Simulation summary

## Sn5Pd (Fmmm), Bi_Sn (site 1 of 3), substituted fraction x = 1/20
MACE-MPA-0 (machine-learned potential) results
substitutional energy: 0.00 eV

## VNb4C5 (C2/m)
r2SCAN results
cell volume per atom: 10.9 Å³/atom